DFT results

According to r2SCAN, monoclinic MgCu$_5$Ge$_2$O$_8$ (space group C2/m) (remark: the magnetic order is undecided) has a magnetic moment of 0.06 μB/atom.

At the r²SCAN+rVV10 level, triclinic ordered Sb$_2$Se$_{0.75}$S$_{2.25}$ (space group P$\bar{1}$) shows a magnetic moment of 0.00 μB/atom.